Simulation summary

According to RPBE//r2SCAN+rVV10, the reaction RuO4 → RuO3* + O* on bare (111) face of copper (A = 0.88 nm² per cell) (remark: not checked against measurements) has a ΔE$_{r}$ for forming the adsorbed products from the non-interacting reactants, with the surface annealed of -0.63 eV.
According to rev-vdW-DF2, CH$_{3}$OH(ads) on the mixed Sc–Si termination of ScSi(010) (unit cell edges c < a < b) (remark: the program warned about an electronic state) has an adsorption-induced change in zero-point energy of 0.04 eV, a sum of net atomic Bader charges over the adsorbate of -0.10 e, a ΔΦ upon adsorption (1 adsorbate per 1.16 nm²) of -0.35 eV and a wavenumber of the stiffest harmonic adsorbate mode of 3361 cm⁻¹.